PBE run on Ag2 Cu7 Ir2 Ni1 (Pmm2) finished: density of states within about 0.4 eV of the Fermi energy = 0.656 states/eV per atom